DFT results

Task: estimate the r2SCAN+rVV10 and r2SCAN result for ordered MgTe₀.₅Se₀.₅ (Cm).
Answer: position of the strongest Raman peak 289 cm⁻¹, percent area of the most intense Raman band 27, Raman efficiency of the strongest peak 42 ×10⁻⁹ per cm per sr, combined scattering efficiency of all Raman-active modes 160 ×10⁻⁹ per cm per sr and mean ε_∞ 4.67

Task: estimate the r2SCAN+U result for MgGaMoO4 (Imma) (at 300 K).
Answer: frequency ω at which the normalized cumulative κ_L of 100 nm grains reaches 50% 117 cm⁻¹ and frequency ω at which the normalized cumulative κ_L of 100 nm grains reaches 90% 245 cm⁻¹

Q: What does PBEsol+U give for Ag₅Co₂F₁₂ (C2/m)?
A: The highest polar LO phonon frequency is 603 cm⁻¹.

Task: estimate the r2SCAN result for ZrAl8C7 (R-3m).
Answer: rms atomic displacement of zirconium per Cartesian direction at 0 K 0.035 angstrom, rms atomic displacement of aluminum per Cartesian direction at 0 K 0.045 angstrom and rms atomic displacement of carbon per Cartesian direction at 0 K 0.052 angstrom

Task: estimate the r2SCAN result for Y3Sc2Al3O12 (Ia-3d) (at 600 K).
Answer: frequency ω at which the normalized cumulative κ_L of 100 nm grains reaches 50% 65 cm⁻¹ and frequency ω at which the normalized cumulative κ_L of 100 nm grains reaches 90% 330 cm⁻¹

Task: estimate the r2SCAN and HSE06 result for Sr2PtN2 (I4/mmm).
Answer: frequency of the strongest IR mode 621 cm⁻¹, intensity of the strongest infrared line 2843 km/mol, total IR intensity 4204 km/mol and highest polar LO phonon frequency 734 cm⁻¹

Task: estimate the r2SCAN result for CsBiO₂ (C2/c).
Answer: maximum phonon wavenumber 596 cm⁻¹, frequency of the uppermost LO branch as q → 0 595 cm⁻¹, ⟨ω_ph⟩ 213 cm⁻¹, Debye temperature from the first moment of the phonon density of states 409 K, maximum phonon gap 33 cm⁻¹ and zero-point energy 39.6 meV atom⁻¹

Task: estimate the r2SCAN+rVV10 result for Cu(HSeO₃)₂ (P2₁/c).
Answer: u_rms(Cu) along a at 298 K 0.114 angstrom, RMS atomic displacement (Cu, b axis, 298 K) 0.100 angstrom, u_rms of Cu along c at 298 K 0.134 angstrom, u_rms(H) along a at 298 K 0.179 angstrom, RMS atomic displacement (H, b axis, 298 K) 0.162 angstrom and u_rms of H along c at 298 K 0.166 angstrom

Q: What does r2SCAN+SOC give for Au₃AsS₃ (R3c)?
A: The intrinsic carrier concentration at 900 K is 4.8e+15 per cm³.

Task: estimate the r2SCAN result for NiSi₃P₄ (I-42m).
Answer: static relative permittivity 18.7

Q: What does HSE06+SOC give for electrons in Sr₄Ta₂O₉ (P6₃/m)?
A: The thermopower S with 1e+18 carriers/cm³ at 300 K is -462 μV K⁻¹, the thermopower S with 1e+19 carriers/cm³ at 300 K is -268 μV K⁻¹, the thermopower S with 1e+20 carriers/cm³ at 300 K is -104 μV K⁻¹ and the thermopower S with 1e+21 carriers/cm³ at 300 K is -28 μV K⁻¹.

Task: estimate the r2SCAN result for thiospinel CoRh₂S₄ (Fd-3m) (600 K).
Answer: median phonon mean free path for heat conduction 72 nm, median heat-carrier speed 3.1 km s⁻¹ and κ-weighted median phonon relaxation time 22 ps

Q: What does r2SCAN give for Cu₂As (P4/nmm)?
A: The Fermi-surface rms of the electron group velocity is 0.82 ×10⁶ m/s, the ω_log is 11 meV, the ħω̄_2 is 14 meV, the product λ⟨ω²⟩ of electron-phonon coupling strength and mean-square phonon energy is 85 meV², the phonon energy at which the cumulative electron-phonon coupling λ(ω) reaches half its total is 12 meV and the maximum phonon energy is 29 meV.

Q: What does r2SCAN give for BaCO₃ (R3m)?
A: The powder d_eff is 2.46 pm/V, the maximum SHG coefficient d for parallel pump and harmonic polarizations is 3.56 pm/V and the nonlinear optical Miller delta δ_M is 0.437 pm/V.

Q: What does r2SCAN+SOC give for electrons in BiMg₂O₂(PO₄) (Cmcm)?
A: The largest ratio of power factor to scattering time at 300 K is 11 ×10¹⁰ W/(m K² s), the largest ratio of power factor to scattering time at 600 K is 21 ×10¹⁰ W/(m K² s) and the largest ratio of power factor to scattering time at 900 K is 27 ×10¹⁰ W/(m K² s).

Task: estimate the r2SCAN result for SmBi₂O₄I (P4/mmm) (300 K).
Answer: median phonon mean free path for heat conduction 19 nm, median heat-carrier speed 1.9 km s⁻¹ and κ-weighted median phonon relaxation time 12 ps